Calculated properties

According to r²SCAN, an O atom (bonded to 2 In, 1 Ga and 1 Zn; 3.84 Å from the defect) at an O vacancy (charge +2; the missing O was bonded to 2 In and 2 Ga; nearest metals Ga at 2.0 Å, Ga at 2.3 Å, In at 2.5 Å, In at 2.5 Å and Ga at 3.0 Å) in amorphous InGaZnO4 generated with a cooling rate of 3 K/ps (remark: not checked against measurements; a learned potential made the glass; without the cell's charged background, about 0.2 eV higher per unit of positive charge; with the core hole its sign may differ) has a ΔEB(O 1s, initial state) with respect to the pristine-film O average of 0.00 eV and a defect-induced initial-state shift in the O 1s binding energy of the same atom of 0.08 eV.